Simulation summary

| Compound | Case | Method | Remark | Result |
|---|---|---|---|---|
| a free-standing (111) film of 5 cation layers cut from polar orthorhombic (Pca21) Hf0.5Zr0.5O2 | polar axis c, Hf and Zr in alternate planes, at -3% biaxial strain, with 1 × (OH⁻ added on the positive face and H⁺ added on the negative face) per 43 Å² cell | r2SCAN+rVV10 | not checked against measurements | effective coordination number in cation layer 1 (counted from the polarization's positive face) 6.1; effective coordination number in cation layer 2 (counted from the polarization's positive face) 6.7; effective coordination number in cation layer 3 (counted from the polarization's positive face) 6.8; effective coordination number in cation layer 4 (counted from the polarization's positive face) 6.7; effective coordination number in cation layer 5 (counted from the polarization's positive face) 5.9 |
| freestanding (001)-oriented HfO2 thin film 6 cation layers thick, cut from the ferroelectric orthorhombic Pca2_1 phase | 1 N on O sites at the positive face and as many added H⁺ at the negative face per 26 Å² cell, polar c axis | r2SCAN+rVV10 | not checked against measurements | effective coordination number in cation layer 1 (counted from the polarization's positive face) 4.8; effective coordination number in cation layer 2 (counted from the polarization's positive face) 6.7; effective coordination number in cation layer 3 (counted from the polarization's positive face) 6.7; effective coordination number in cation layer 4 (counted from the polarization's positive face) 6.8; effective coordination number in cation layer 5 (counted from the polarization's positive face) 6.7; effective coordination number in cation layer 6 (counted from the polarization's positive face) 5.8 |
| vacuum-separated ZrO2 (001) slab containing 6 cation layers and constructed from the monoclinic structure (space group P21/c) | 4 H2O adsorbed on each surface per 27 Å² cell | r2SCAN+rVV10 | not checked against measurements | effective coordination number in cation layer 1 (counted from the surface, mean of both faces) 6.6; effective coordination number in cation layer 2 (counted from the surface, mean of both faces) 6.7; effective coordination number in cation layer 3 (counted from the surface, mean of both faces) 6.7 |
| freestanding 7-cation-layer (010) slab cleaved from bulk C2/m β-Ga2O3 | indexed with a = 12.2 Å, b = 3.0 Å, c = 5.8 Å, no adsorbates | r2SCAN+rVV10 | not checked against measurements; it may have no barrier to the lower form; only metastable | effective coordination number in cation layer 1 (counted from the face with the higher vacuum level) 3.6; effective coordination number in cation layer 2 (counted from the face with the higher vacuum level) 4.4; effective coordination number in cation layer 3 (counted from the face with the higher vacuum level) 4.8; effective coordination number in cation layer 4 (counted from the face with the higher vacuum level) 4.9; effective coordination number in cation layer 5 (counted from the face with the higher vacuum level) 4.9; effective coordination number in cation layer 6 (counted from the face with the higher vacuum level) 4.7 |
| 4-cation-layer unsupported (101) slab of anatase TiO2 (space group I41/amd) | 2×1 cell, with 1 × (O replaced by 2 F) on each face per 39 Å² cell | r2SCAN+rVV10 | not checked against measurements | effective coordination number in cation layer 1 (counted from the surface, mean of both faces) 5.4; effective coordination number in cation layer 2 (counted from the surface, mean of both faces) 5.9 |
| 6-cation-layer α-Al2O3(11-20) slab (corundum, R-3c) in vacuum | top and bottom surfaces each with 1 H2O added per 36 Å², Miller indices of the 4.8 × 4.8 × 13.0 Å cell | r2SCAN+rVV10 | not checked against measurements | effective coordination number in cation layer 1 (counted from the surface, mean of both faces) 5.3; effective coordination number in cation layer 2 (counted from the surface, mean of both faces) 5.8; effective coordination number in cation layer 3 (counted from the surface, mean of both faces) 5.8 |
| free-standing fluorite (Fm-3m) CeO2(110) slab with 5 cation layers | clean slab | r2SCAN+rVV10 | not checked against measurements | effective coordination number in cation layer 1 (counted from the surface, mean of both faces) 5.9; effective coordination number in cation layer 2 (counted from the surface, mean of both faces) 7.9; effective coordination number in cation layer 3 (counted from the surface, mean of both faces) 8.0 |